First-principles data

crystal & space group & case & method & result \\
\hline
LuRh₃B(111) slab & Pm-3m, No. 221 & terminated by half a layer of B, with LuRh₃ beneath & DFT (r2SCAN) & outer atoms move out from slab middle (B) -0.11 Å \\
Y₄AlN₃(10-10) slab & P6₃/mmc, No. 194 & Y₂AlN₂-terminated, with Y₄N₂ beneath & DFT (r2SCAN) & outer atoms move out from slab middle (Y) -0.16 Å; outer atoms move out from slab middle (Al) -1.84 Å; outer atoms move out from slab middle (N) -0.48 Å \\
Ti₄Ir₂O(100) slab & Fd-3m, No. 227 & terminated by half a layer of Ti, with Ti beneath & DFT (r2SCAN) & outer atoms move out from slab middle (Ti) -0.38 Å \\
Bi(TeO3)I & P21/c & (210) surface, ending in TeO (out of BiTeO2) over half a plane of O, Te, half a plane of I, O, half a plane of O, half a plane of I, half a plane of O, BiO (out of BiTeO2) and Bi & r2SCAN+rVV10 & outer atoms move out from slab middle (Te) -0.22 Å; outer atoms move out from slab middle (O) -0.68 Å \\